Calculated properties

Compound & Space group & Case & Functional & Remark & Result \\
\hline
GaCl3 & P-1 & at 3 GPa & r2SCAN+D3(BJ) & doubtful & theoretical band-gap energy 4.24 eV \\
tetragonal BaAg₂InSn & I4̄m2, tetragonal & - & DFT (PBEsol) & - & cell volume per atom 26.0 Å³/atom \\
orthorhombic Nb₄TeSe & Imma, orthorhombic & - & r2SCAN+D3(BJ)-ATM & - & cell volume per atom 20.8 Å³/atom \\
MnFeZn4 & P4/mmm & +0.8% uniaxial strain along [100] & vdW-DF & - & net spin moment 0.89 Bohr magnetons per atom \\
hexagonal Nb₂P₃ & P6̄m2, hexagonal & - & r2SCAN meta-GGA & - & formation energy from the elements -0.79 eV per atom \\
rhombohedral Be₂Zn₃Se₅ & R3m, rhombohedral & - & rev-vdW-DF2 & - & theoretical minimum vertical band gap 1.742 eV \\
TaMoRuPt & Pmmm & - & r2SCAN+SOC & - & average DOS within approximately ±0.2 eV of the Fermi level 0.694 states/eV per atom; Fermi velocity averaged over the Fermi surface 5.743 10⁵ m/s \\
wurtzite ZnTe & P6₃mc, hexagonal & uniaxially strained by -1.5% along [112̄0] & Stillinger-Weber (force field) & - & energy relative to the unstrained structure 1.087 meV per atom; stress along the uniaxial loading direction (positive for tension) -0.810 GPa \\
orthorhombic CaSnO₃ & Imma, orthorhombic & - & DFT (PBEsol) & - & wavenumber of the lowest-lying optical phonon at the Brillouin zone centre (negative if imaginary) -38.11 cm⁻¹ \\
tetragonal Al₂SiTe & I4̄2d, tetragonal & - & MS2 & doubtful & electron effective mass 0.34 m0 \\
trigonal SnSi₅ & P3m1, trigonal & - & SCAN & doubtful: the gap is so narrow that the bands may be inverted & electron effective mass 0.29 m0 \\
hexagonal CsZnSb & P6̄m2, hexagonal & - & r2SCAN meta-GGA & - & electron effective mass 0.07 m0 \\
tetragonal Na₂CuPS₄ & I4̄2m, tetragonal & - & HSE06 hybrid DFT & without LO-TO splitting & top zone-centre optical mode 544 cm⁻¹ \\
tetragonal Ta₂PdRu₅Si₄ & I4/mmm, tetragonal & - & PET-MAD-S 1.6 (machine-learned potential) & - & polycrystalline shear modulus in the Voigt-Reuss-Hill approximation 82.38 GPa; VRH Young's modulus 219.2 GPa; highest zone-center phonon frequency of the computed cell 377.0 cm⁻¹; TaRu₃Si₂–TaPd₃Si₂ mixing energy (P4/mmm endmembers as reference) 5.851 meV per atom; Poisson's ratio νH in the Hill approximation 0.330; isotropic aggregate VP 5.438 km/s \\
tetragonal Cs₆Au₄BrCl & I4/mmm, tetragonal & - & r2SCAN meta-GGA & - & static dielectric constant ε0 8.2 \\
tetragonal MgAg₂GeSe₄ & I4̄, tetragonal & - & DFT-LDA & - & cell volume per atom 24.5 Å³/atom \\